Task: estimate the vdW-DF-C09 result for ScPdP [P$\bar{6}$2m].
Answer: formation energy from the elements -1.3 eV atom⁻¹

Q: What does PBEsol give for La3LuS4F4 [Imm2]?
A: The formation energy from the elements is -3.0 eV atom⁻¹.

Q: What does PBEsol give for TaMn$_3$Ge$_2$C$_2$ [P3m1] (remark: without LO-TO splitting)?
A: The highest-frequency Γ mode without LO–TO splitting is 690 cm⁻¹.

Task: estimate the r²SCAN result for SrCaLi$_2$Sn$_2$ [P$\bar{3}$m1].
Answer: bulk modulus K 32 GPa

Task: estimate the HSE06 result for In3Ga5Sb8 [R3m].
Answer: calculated min. direct gap 0.211 eV

Q: What does HSE06 give for Pb$_6$CdSTe$_6$ [R3m] (+1.5% biaxial strain in (0001), no Poisson relaxation) (remark: without LO-TO splitting)?
A: The highest-frequency Γ mode without LO–TO splitting is 183 cm⁻¹.

Task: estimate the PET-OMat-S (machine-learned potential) result for Ir$_3$Co$_2$ [I4/mmm].
Answer: ω$_{max}$(Γ) of the simulation cell 245.5 cm⁻¹

Task: estimate the r2SCAN+rVV10 result for Co$_2$NiGa$_3$ [P4/mmm].
Answer: density of states N(E) averaged over approximately E$_F$ ± 0.4 eV 0.479 states/eV per atom

Q: What does PBEsol give for LaAg$_3$Si [Cm] (constrained to the LaAg$_3$Ga lattice)?
A: The ⟨d$_{NN}$⟩ is 2.644 Å and the average Si-site bond length (5 nearest neighbors) is 2.659 Å.

Q: What does LDA give for Co7Cu [Fm-3m] (remark: doubtful)?
A: The density of states N(E) averaged over approximately E$_F$ ± 0.2 eV is 1.174 states/eV per atom.

Q: What does PET-OMat-S (machine-learned potential) give for RbMgTlF$_4$ [I4mm] (+2.4% biaxial strain in (001), no Poisson relaxation)?
A: The E(ε) − E(0) is 5.696 meV/atom and the avg. in-plane stress (+ = tension) is 2.063 GPa.

Q: What does SCAN+rVV10 give for SbAuNiSn [P3m1]?
A: The density of states N(E) averaged over approximately E$_F$ ± 0.2 eV is 0.388 states/eV per atom and the mean magnitude of the group velocity on the Fermi surface is 7.659 10⁵ m/s.